Computed values

When ZnCr2O4 (space group Fd-3m) is calculated with revPBE+D3 (remark: in its own antiferromagnetic order), the net magnetic moment is 0.0 μB/atom.

We ran revPBE+D3 on alpha-Ce₃Al and found that its net magnetic moment is 0.0 μB/atom.

When gamma-TiAl (space group P4/mmm) is calculated with r2SCAN+D4 (remark: in its own antiferromagnetic order), the net magnetic moment is 0.0 μB/atom.

When pyrite-type RhSe₂ (space group No. 205) is calculated with RPBE, the net magnetic moment is 0.0 μB/atom.